Simulation summary

Crystal & Space group & Functional & Result \\
\hline
Ni$_5$Ge$_3$ & C2/c & GGA-PBEsol & G-modulus 67 GPa; Young's modulus E 178 GPa \\
CuMnGaS$_3$ & I-42d & r²SCAN & incompressibility 76 GPa \\